isolated neutral He–Lu atom pair, pair energy minus the sum of the isolated-atom energies, lowest state found / scalar-relativistic MP2 (remark: not checked against measurements; less sure, as one determinant describes the pair poorly) / pair interaction energy at an interatomic distance of 3 Å 0.156 eV
isolated neutral C–Cl atom pair, pair energy minus the sum of the isolated-atom energies, lowest state found / scalar-relativistic MP2 (remark: not checked against measurements) / pair interaction energy at an interatomic distance of 0.8 Å 67.60 eV / pair interaction energy at an interatomic distance of 0.9 Å 37.49 eV / pair interaction energy at an interatomic distance of 1 Å 19.22 eV / pair interaction energy at an interatomic distance of 1.1 Å 8.436 eV / pair interaction energy at an interatomic distance of 1.2 Å 2.225 eV / pair interaction energy at an interatomic distance of 1.3 Å -1.235 eV
an isolated pair of neutral Pd and Pt atoms, lowest electronic state found, relative to the separate atoms / scalar-relativistic ωB97M-V (remark: not checked against measurements) / pair interaction energy at an interatomic distance of 0.4 Å 8021.0 eV / pair interaction energy at an interatomic distance of 0.45 Å 5562.9 eV / pair interaction energy at an interatomic distance of 0.5 Å 3966.1 eV / pair interaction energy at an interatomic distance of 0.6 Å 2169.3 eV / pair interaction energy at an interatomic distance of 0.7 Å 1245.5 eV / pair interaction energy at an interatomic distance of 0.8 Å 725.6 eV
isolated neutral Ga–Hf atom pair, pair energy minus the sum of the isolated-atom energies, lowest state found / scalar-relativistic Hartree-Fock (remark: not checked against measurements; lacks spin-orbit coupling, which matters here) / pair interaction energy at an interatomic distance of 1 Å 169.3 eV / pair interaction energy at an interatomic distance of 1.1 Å 108.9 eV / pair interaction energy at an interatomic distance of 1.2 Å 71.36 eV / pair interaction energy at an interatomic distance of 1.3 Å 47.21 eV / pair interaction energy at an interatomic distance of 1.4 Å 31.59 eV / pair interaction energy at an interatomic distance of 1.5 Å 21.42 eV
isolated neutral Mg–Zn atom pair, pair energy minus the sum of the isolated-atom energies, lowest state found / scalar-relativistic MP2 (remark: not checked against measurements) / pair interaction energy at an interatomic distance of 3 Å 0.042 eV
an isolated pair of neutral N and O atoms, lowest electronic state found, relative to the separate atoms / scalar-relativistic CCSD(T) (remark: not checked against measurements) / pair interaction energy at an interatomic distance of 0.25 Å 866.3 eV / pair interaction energy at an interatomic distance of 0.3 Å 600.7 eV / pair interaction energy at an interatomic distance of 0.35 Å 429.4 eV / pair interaction energy at an interatomic distance of 0.4 Å 304.4 eV / pair interaction energy at an interatomic distance of 0.45 Å 213.5 eV / pair interaction energy at an interatomic distance of 0.5 Å 148.2 eV
an isolated pair of neutral Se and Ir atoms, lowest electronic state found, relative to the separate atoms / scalar-relativistic ωB97M-V (remark: not checked against measurements) / pair interaction energy at an interatomic distance of 0.35 Å 8952.6 eV / pair interaction energy at an interatomic distance of 0.4 Å 6137.1 eV / pair interaction energy at an interatomic distance of 0.45 Å 4331.8 eV / pair interaction energy at an interatomic distance of 0.5 Å 3095.5 eV / pair interaction energy at an interatomic distance of 0.6 Å 1618.1 eV / pair interaction energy at an interatomic distance of 0.7 Å 907.0 eV
isolated neutral Mn–Ta atom pair, pair energy minus the sum of the isolated-atom energies, lowest state found / scalar-relativistic ωB97M-V (remark: not checked against measurements) / pair interaction energy at an interatomic distance of 0.7 Å 663.1 eV / pair interaction energy at an interatomic distance of 0.8 Å 366.8 eV / pair interaction energy at an interatomic distance of 0.9 Å 207.7 eV
an isolated pair of neutral H and C atoms, lowest electronic state found, relative to the separate atoms / scalar-relativistic Hartree-Fock (remark: not checked against measurements) / pair interaction energy at an interatomic distance of 0.05 Å 1334.5 eV / pair interaction energy at an interatomic distance of 0.07 Å 868.2 eV / pair interaction energy at an interatomic distance of 0.1 Å 536.3 eV / pair interaction energy at an interatomic distance of 0.125 Å 391.1 eV / pair interaction energy at an interatomic distance of 0.15 Å 299.3 eV / pair interaction energy at an interatomic distance of 0.2 Å 191.1 eV
an isolated pair of neutral As and Kr atoms, lowest electronic state found, relative to the separate atoms / scalar-relativistic r2SCAN (remark: not checked against measurements) / pair interaction energy at an interatomic distance of 2.2 Å 2.390 eV / pair interaction energy at an interatomic distance of 2.4 Å 1.811 eV / pair interaction energy at an interatomic distance of 2.6 Å 1.013 eV / pair interaction energy at an interatomic distance of 2.8 Å 0.553 eV / pair interaction energy at an interatomic distance of 3 Å 0.294 eV / pair interaction energy at an interatomic distance of 3.25 Å 0.125 eV
an isolated pair of neutral C and Kr atoms, lowest electronic state found, relative to the separate atoms / scalar-relativistic PBE0 (remark: not checked against measurements) / pair interaction energy at an interatomic distance of 1.5 Å 4.171 eV / pair interaction energy at an interatomic distance of 1.6 Å 2.609 eV / pair interaction energy at an interatomic distance of 1.8 Å 0.967 eV / pair interaction energy at an interatomic distance of 2 Å 0.279 eV / pair interaction energy at an interatomic distance of 2.2 Å 0.005 eV / pair interaction energy at an interatomic distance of 2.4 Å -0.084 eV
isolated neutral Sr–Ba atom pair, pair energy minus the sum of the isolated-atom energies, lowest state found / scalar-relativistic CCSD(T) (remark: not checked against measurements) / pair interaction energy at an interatomic distance of 1.4 Å 71.62 eV / pair interaction energy at an interatomic distance of 1.5 Å 51.56 eV / pair interaction energy at an interatomic distance of 1.6 Å 37.84 eV / pair interaction energy at an interatomic distance of 1.8 Å 20.65 eV / pair interaction energy at an interatomic distance of 2 Å 11.47 eV / pair interaction energy at an interatomic distance of 2.2 Å 6.601 eV
isolated neutral Cr–I atom pair, pair energy minus the sum of the isolated-atom energies, lowest state found / scalar-relativistic LDA (remark: not checked against measurements) / pair interaction energy at an interatomic distance of 0.3 Å 8040.3 eV / pair interaction energy at an interatomic distance of 0.35 Å 5431.7 eV / pair interaction energy at an interatomic distance of 0.4 Å 3818.5 eV / pair interaction energy at an interatomic distance of 0.45 Å 2764.1 eV / pair interaction energy at an interatomic distance of 0.5 Å 2015.2 eV / pair interaction energy at an interatomic distance of 0.6 Å 1089.2 eV
isolated neutral Hf–Ta atom pair, pair energy minus the sum of the isolated-atom energies, lowest state found / scalar-relativistic PBE0 (remark: not checked against measurements; lacks spin-orbit coupling, which matters here) / pair interaction energy at an interatomic distance of 1.1 Å 153.9 eV / pair interaction energy at an interatomic distance of 1.2 Å 93.91 eV / pair interaction energy at an interatomic distance of 1.3 Å 57.25 eV / pair interaction energy at an interatomic distance of 1.4 Å 34.10 eV / pair interaction energy at an interatomic distance of 1.5 Å 19.68 eV / pair interaction energy at an interatomic distance of 1.6 Å 10.83 eV
isolated neutral Co–Cu atom pair, pair energy minus the sum of the isolated-atom energies, lowest state found / scalar-relativistic PBE0 (remark: not checked against measurements) / pair interaction energy at an interatomic distance of 0.25 Å 8293.8 eV / pair interaction energy at an interatomic distance of 0.3 Å 5365.8 eV / pair interaction energy at an interatomic distance of 0.35 Å 3668.0 eV / pair interaction energy at an interatomic distance of 0.4 Å 2526.9 eV / pair interaction energy at an interatomic distance of 0.45 Å 1725.7 eV / pair interaction energy at an interatomic distance of 0.5 Å 1204.8 eV
isolated neutral Ca–Re atom pair, pair energy minus the sum of the isolated-atom energies, lowest state found / scalar-relativistic r2SCAN (remark: not checked against measurements) / pair interaction energy at an interatomic distance of 0.3 Å 8541.0 eV / pair interaction energy at an interatomic distance of 0.35 Å 5707.8 eV / pair interaction energy at an interatomic distance of 0.4 Å 3920.6 eV / pair interaction energy at an interatomic distance of 0.45 Å 2746.9 eV / pair interaction energy at an interatomic distance of 0.5 Å 1972.5 eV / pair interaction energy at an interatomic distance of 0.6 Å 1088.4 eV
isolated neutral H–Xe atom pair, pair energy minus the sum of the isolated-atom energies, lowest state found / scalar-relativistic r2SCAN (remark: not checked against measurements) / pair interaction energy at an interatomic distance of 0.6 Å 86.15 eV / pair interaction energy at an interatomic distance of 0.7 Å 54.91 eV / pair interaction energy at an interatomic distance of 0.8 Å 35.46 eV / pair interaction energy at an interatomic distance of 0.9 Å 23.18 eV / pair interaction energy at an interatomic distance of 1 Å 15.47 eV / pair interaction energy at an interatomic distance of 1.1 Å 10.52 eV
isolated neutral Sb–Te atom pair, pair energy minus the sum of the isolated-atom energies, lowest state found / scalar-relativistic ωB97M-V (remark: not checked against measurements) / pair interaction energy at an interatomic distance of 0.8 Å 765.7 eV / pair interaction energy at an interatomic distance of 0.9 Å 488.1 eV / pair interaction energy at an interatomic distance of 1 Å 310.3 eV / pair interaction energy at an interatomic distance of 1.1 Å 199.6 eV / pair interaction energy at an interatomic distance of 1.2 Å 130.8 eV / pair interaction energy at an interatomic distance of 1.3 Å 87.15 eV
an isolated pair of neutral Co and Tc atoms, lowest electronic state found, relative to the separate atoms / scalar-relativistic PBE0 (remark: not checked against measurements) / pair interaction energy at an interatomic distance of 0.25 Å 11720.7 eV / pair interaction energy at an interatomic distance of 0.3 Å 7522.0 eV / pair interaction energy at an interatomic distance of 0.35 Å 5042.5 eV / pair interaction energy at an interatomic distance of 0.4 Å 3506.5 eV / pair interaction energy at an interatomic distance of 0.45 Å 2496.8 eV / pair interaction energy at an interatomic distance of 0.5 Å 1827.0 eV
isolated neutral Li–Nb atom pair, pair energy minus the sum of the isolated-atom energies, lowest state found / scalar-relativistic ωB97M-V (remark: not checked against measurements) / pair interaction energy at an interatomic distance of 0.8 Å 66.96 eV / pair interaction energy at an interatomic distance of 0.9 Å 42.80 eV / pair interaction energy at an interatomic distance of 1 Å 27.28 eV / pair interaction energy at an interatomic distance of 1.1 Å 17.36 eV / pair interaction energy at an interatomic distance of 1.2 Å 11.13 eV / pair interaction energy at an interatomic distance of 1.3 Å 7.278 eV
isolated neutral In–W atom pair, pair energy minus the sum of the isolated-atom energies, lowest state found / scalar-relativistic CCSD(T) (remark: not checked against measurements; lacks spin-orbit coupling, which matters here) / pair interaction energy at an interatomic distance of 2 Å 3.485 eV / pair interaction energy at an interatomic distance of 2.2 Å 0.330 eV / pair interaction energy at an interatomic distance of 2.4 Å -1.262 eV / pair interaction energy at an interatomic distance of 2.6 Å -1.870 eV
isolated neutral Ta–W atom pair, pair energy minus the sum of the isolated-atom energies, lowest state found / scalar-relativistic ωB97M-V (remark: not checked against measurements) / pair interaction energy at an interatomic distance of 0.45 Å 7146.8 eV / pair interaction energy at an interatomic distance of 0.5 Å 5021.5 eV / pair interaction energy at an interatomic distance of 0.6 Å 2543.3 eV / pair interaction energy at an interatomic distance of 0.7 Å 1362.4 eV / pair interaction energy at an interatomic distance of 0.8 Å 765.4 eV / pair interaction energy at an interatomic distance of 0.9 Å 441.0 eV
an isolated pair of neutral Sc and Mo atoms, lowest electronic state found, relative to the separate atoms / scalar-relativistic Hartree-Fock (remark: not checked against measurements) / pair interaction energy at an interatomic distance of 0.25 Å 9256.2 eV / pair interaction energy at an interatomic distance of 0.3 Å 6153.4 eV / pair interaction energy at an interatomic distance of 0.35 Å 4192.0 eV / pair interaction energy at an interatomic distance of 0.4 Å 2901.8 eV / pair interaction energy at an interatomic distance of 0.45 Å 2083.4 eV / pair interaction energy at an interatomic distance of 0.5 Å 1537.4 eV
isolated neutral N–Ar atom pair, pair energy minus the sum of the isolated-atom energies, lowest state found / scalar-relativistic CCSD(T) (remark: not checked against measurements) / pair interaction energy at an interatomic distance of 1.4 Å 5.594 eV / pair interaction energy at an interatomic distance of 1.5 Å 4.486 eV / pair interaction energy at an interatomic distance of 1.6 Å 3.817 eV / pair interaction energy at an interatomic distance of 1.8 Å 3.161 eV / pair interaction energy at an interatomic distance of 2 Å 1.722 eV / pair interaction energy at an interatomic distance of 2.2 Å 0.874 eV
isolated neutral S–Mo atom pair, pair energy minus the sum of the isolated-atom energies, lowest state found / scalar-relativistic Hartree-Fock (remark: not checked against measurements) / pair interaction energy at an interatomic distance of 0.2 Å 12046.7 eV / pair interaction energy at an interatomic distance of 0.25 Å 7375.3 eV / pair interaction energy at an interatomic distance of 0.3 Å 4843.7 eV / pair interaction energy at an interatomic distance of 0.35 Å 3377.0 eV / pair interaction energy at an interatomic distance of 0.4 Å 2407.9 eV / pair interaction energy at an interatomic distance of 0.45 Å 1714.5 eV
isolated neutral Li–Ga atom pair, pair energy minus the sum of the isolated-atom energies, lowest state found / scalar-relativistic r2SCAN (remark: not checked against measurements) / pair interaction energy at an interatomic distance of 0.07 Å 11313.7 eV / pair interaction energy at an interatomic distance of 0.1 Å 6625.2 eV / pair interaction energy at an interatomic distance of 0.125 Å 4621.0 eV / pair interaction energy at an interatomic distance of 0.15 Å 3366.0 eV / pair interaction energy at an interatomic distance of 0.2 Å 1924.1 eV / pair interaction energy at an interatomic distance of 0.25 Å 1180.9 eV
isolated neutral Y–Hf atom pair, pair energy minus the sum of the isolated-atom energies, lowest state found / scalar-relativistic Hartree-Fock (remark: not checked against measurements; lacks spin-orbit coupling, which matters here) / pair interaction energy at an interatomic distance of 1.1 Å 146.9 eV / pair interaction energy at an interatomic distance of 1.2 Å 96.20 eV / pair interaction energy at an interatomic distance of 1.3 Å 64.16 eV / pair interaction energy at an interatomic distance of 1.4 Å 43.13 eV / pair interaction energy at an interatomic distance of 1.5 Å 28.89 eV / pair interaction energy at an interatomic distance of 1.6 Å 19.39 eV
an isolated pair of neutral P and Tl atoms, lowest electronic state found, relative to the separate atoms / scalar-relativistic Hartree-Fock (remark: not checked against measurements) / pair interaction energy at an interatomic distance of 0.25 Å 11230.4 eV / pair interaction energy at an interatomic distance of 0.3 Å 7209.0 eV / pair interaction energy at an interatomic distance of 0.35 Å 4868.7 eV / pair interaction energy at an interatomic distance of 0.4 Å 3397.9 eV / pair interaction energy at an interatomic distance of 0.45 Å 2420.6 eV / pair interaction energy at an interatomic distance of 0.5 Å 1761.9 eV
isolated neutral Tc–Ir atom pair, pair energy minus the sum of the isolated-atom energies, lowest state found / scalar-relativistic MP2 (remark: not checked against measurements; lacks spin-orbit coupling, which matters here; less sure, as one determinant describes the pair poorly; far from CCSD(T), as second order isn't enough) / pair interaction energy at an interatomic distance of 1.8 Å -3.223 eV
isolated neutral N–Au atom pair, pair energy minus the sum of the isolated-atom energies, lowest state found / scalar-relativistic CCSD(T) (remark: not checked against measurements) / pair interaction energy at an interatomic distance of 1.8 Å -1.505 eV
isolated neutral Al–Ru atom pair, pair energy minus the sum of the isolated-atom energies, lowest state found / scalar-relativistic ωB97M-V (remark: not checked against measurements) / pair interaction energy at an interatomic distance of 1.8 Å -0.715 eV / pair interaction energy at an interatomic distance of 2 Å -2.070 eV
isolated neutral Co–Rh atom pair, pair energy minus the sum of the isolated-atom energies, lowest state found / scalar-relativistic MP2 (remark: not checked against measurements) / pair interaction energy at an interatomic distance of 0.7 Å 547.3 eV / pair interaction energy at an interatomic distance of 0.8 Å 309.5 eV / pair interaction energy at an interatomic distance of 0.9 Å 181.3 eV / pair interaction energy at an interatomic distance of 1 Å 107.6 eV / pair interaction energy at an interatomic distance of 1.1 Å 63.18 eV / pair interaction energy at an interatomic distance of 1.2 Å 36.11 eV